DFT results

Crystal & Symmetry & Method & Remark & Formation energy from the elements [eV per atom] \\
\hline
AuBa₂As & Fm3̄m, cubic & DFT (LDA) & - & -0.96 \\
In₃AsSb₂ & P3m1, trigonal & DFT-PBEsol & - & -0.10 \\
RuLa₂LiO₆ & C2/m, monoclinic & BLYP & not the ground state; doubtful: it includes the strain energy of another functional's geometry & -2.67 \\
Zn₂PtNiSr₄N₂ & I4/mmm, tetragonal & hybrid DFT (HSE06) & - & -0.32 \\
InIr₂Ge & P4/mmm, tetragonal & AM05 & - & -0.14 \\
Zr4N3 & I4/mmm & PET-MAD-S 1.6 (machine-learned potential) & - & -1.80 \\
CdAgLaAs₂ & P3m1, trigonal & SCAN+rVV10 & - & -0.78 \\
Co₂YP₂ & I4/mmm, tetragonal & PET-OMat-S (machine-learned potential) & - & -1.04 \\
MoTi₂Sb & P4/mmm, tetragonal & hybrid DFT (HSE06) & doubtful: it includes the strain energy of another functional's geometry & -0.40 \\
Cs₅HF₄ & C2/m, monoclinic & DFT (r2SCAN) & - & -2.34 \\
LaTaSi & P4/nmm & DFT (r2SCAN) & - & -0.56 \\
AlZn₃Pd₃Ba₃Si₂ & Cm, monoclinic & DFT-PBEsol & - & -0.50 \\
Pb₂SnSSeTe & Amm2, orthorhombic & hybrid DFT (HSE06) & - & -0.44 \\
ZnNbI₄ & C2/m, monoclinic & rVV10 & - & -0.66 \\
GaV₄Ge & P4/mmm, tetragonal & optB88-vdW & doubtful: it includes the strain energy of another functional's geometry & -0.19 \\
PdGaO2 & R-3m & DFT-PBEsol & - & -1.30 \\
CdTi₂C MAX phase & - & DFT-PBEsol & - & -0.61 \\
W₂TiTa₃C₃ & P3m1, trigonal & r2SCAN+rVV10 & - & -0.50 \\
ordered Sc₀.₂₅Ga₀.₂₅Al₀.₅N & Cmmm, orthorhombic & PET-OMat-S (machine-learned potential) & - & -1.04 \\
ordered Cs₀.₅Rb₀.₅LaO₂ & P6̄m2, hexagonal & DFT-PBEsol & - & -2.68 \\
Ag2AuSbTe4 & I-42m & DFT (r2SCAN) & - & -0.03 \\
Ta3Rh & Fm-3m & MS0 & - & -0.27 \\
RhNaF₆ & R3̄, rhombohedral & r2SCAN+D3(BJ)-ATM & - & -2.00 \\
HfS₂Br₂ & P1̄, triclinic & DFT (LDA) & doubtful: it includes the strain energy of another functional's geometry & -1.43 \\
Au₃Fe & I4/mmm, tetragonal & DFT (LDA) & doubtful: it includes the strain energy of another functional's geometry & 0.21 \\
MgRb₂SiO₄ & I4̄2m, tetragonal & hybrid DFT (HSE06) & - & -2.18 \\
ScGeSb & P4/nmm, tetragonal & TM & - & -0.62 \\
Cs2CuCl & Cmcm & AM05 & doubtful: it includes the strain energy of another functional's geometry & -0.73 \\
Rb4PbP2 & R-3m & hybrid DFT (HSE06) & - & -0.05 \\
Zn₂CdMg₃Se₆ & P1, triclinic & vdW-DF2 & - & -1.07 \\
BiAg₂LiCl₆ & R3, rhombohedral & DFT (r2SCAN) & - & -1.12 \\
Cu₃NaO₂ & P2, monoclinic & DFT-PBEsol & - & -0.62 \\